{"formula": "Sb₂SiZr", "sg": "No. 38", "xc": "SCAN", "remark": "doubtful: it includes the strain energy of another functional's geometry", "ΔHf [eV/atom]": -0.40}
{"formula": "PbSiSn₂", "sg": "No. 156", "xc": "HSE06 hybrid DFT", "V/N [Å³ per atom]": 32.3}
{"formula": "ordered Ga₀.₅Al₀.₅N", "sg": "No. 156", "case": "(101̄0)-plane biaxial strain: +1.2%", "xc": "LC-ωPBE", "theoretical energy gap [eV]": 9.39}
{"formula": "Au₂InNi", "sg": "No. 119", "case": "cell parameters taken from Au₂AgIn", "xc": "BLYP", "DOS near EF (about ±0.2 eV) [states/eV per atom]": 0.499, "mean Fermi speed [10⁵ m/s]": 6.478, "largest local magnetic moment (spin contribution) [μB]": 0.000}
{"formula": "AgAuPt₂Zr₈", "sg": "No. 139", "xc": "GGA-PBEsol", "DOS near EF (about ±0.4 eV) [states/eV per atom]": 0.652, "polycrystalline shear modulus in the Voigt-Reuss-Hill approximation [GPa]": 52.10, "polycrystalline Young's modulus (Hill) [GPa]": 138.7, "highest Γ-point phonon frequency of the simulation cell [1/cm]": 230.9, "mixing enthalpy with respect to P4/mmm Zr₄PtAg and P4/mmm Zr₄PtAu [meV atom⁻¹]": -1.195, "Poisson's ratio (Hill)": 0.331}
{"formula": "B4N3P", "sg": "Cm", "case": "-1% biaxial strain in the (001) plane", "xc": "r2SCAN meta-GGA", "energy relative to the unstrained structure [meV atom⁻¹]": 3.556, "mean in-plane stress σ∥ (positive = tensile) [GPa]": -7.442}
{"formula": "MnO₄W", "sg": "No. 2", "experimental value": "MnO4W (wolframite, P2/c): highest zone-centre phonon = 885 cm⁻¹ (298 K, highest Raman-active mode, Ag; infrared modes not listed, Raman spectroscopy)", "xc": "GGA-PBEsol", "remark": "not the ground state; doubtful: it relaxed to a cell whose proportions differ from the given one's by over 8%; without LO-TO splitting", "highest optical phonon frequency at Γ [1/cm]": 794}
{"formula": "Ag₂CdS₄Ti", "sg": "No. 82", "xc": "DFT-LDA", "remark": "doubtful: it includes the strain energy of another functional's geometry", "ΔHf [eV/atom]": -0.67}
{"formula": "PRuSe", "sg": "No. 14", "case": "under 12 GPa pressure", "xc": "GGA-PBEsol", "remark": "without LO-TO splitting", "highest optical phonon frequency at Γ [1/cm]": 433}
{"formula": "HgPb₃Sn₂Te₆", "sg": "No. 12", "xc": "SG4", "ΔHf [eV/atom]": -0.27}
{"formula": "CdGa2SiO6", "sg": "P-3m1", "xc": "M06-HF", "theoretical minimum direct band gap [eV]": 9.768}
{"formula": "Hg₂S₃Se₃Zn₄", "sg": "No. 156", "case": "uniaxially strained by +2% along [0001], zero transverse strain", "xc": "HSE06 hybrid DFT", "remark": "without LO-TO splitting", "highest optical phonon frequency at Γ [1/cm]": 317}